DFT results

Within DFT-r2SCAN, tungsten tetrachloride (WCl4) [No. 12] is found to have a spin moment per W atom of 0.00 μB.